{"formula": "Mo4NbW", "sg": "P-3m1, #164", "xc": "DFT-HSE06", "remark": "doubtful", "density of states N(E) averaged over approximately EF ± 0.2 eV [states/eV per atom]": 0.433}
{"formula": "ordered Ta0.5Nb0.5S0.5Se1.5", "sg": "P3m1, #156", "xc": "DFT (LDA)", "calculated VBM–CBM gap [eV]": 0.00}
{"formula": "ordered Hg0.8Mg0.2S", "sg": "R-3m, #166", "xc": "HISS", "calculated VBM–CBM gap [eV]": 0.00}
{"formula": "PbAg2SrS4", "sg": "I-42m, #121", "xc": "DFT-r2SCAN", "remark": "without LO-TO splitting", "highest Γ-point phonon frequency [cm-1]": 302}